Simulation summary

InPd2Pr (Fm-3m) by r2SCAN+rVV10 (remark: 4f moments left out) -> magnetic moment 0.00 μ_B/atom
MgTe (F-43m) by an optimally tuned hybrid (PBE-based, with a spin-orbit correction) -> calculated direct–fundamental bandgap difference (optimally tuned hybrid functional) 0.00 eV